Simulation summary

[MACE-MPA-0 (machine-learned potential)] AsCuOPd in P4/nmm, (100) slab, t_film = 3.9 Å: specific surface energy = 0.5 J/m^2
[r²SCAN] TiRh₅ intermetallic in Cmmm, (100) slab, t_film = 5.7 Å: specific surface energy = 2.7 J/m^2
[MACE-MPA-0 (machine-learned potential)] CHf₃Sb in Cmcm, (100) slab, t_film = 5.2 Å: specific surface energy = 1.9 J/m^2
[PET-OMAD-S (machine-learned potential)] Mg₃Y₃Au₂Cu intermetallic in P-62m, (10-10) slab, t_film = 19.6 Å: specific surface energy = 1.2 J/m^2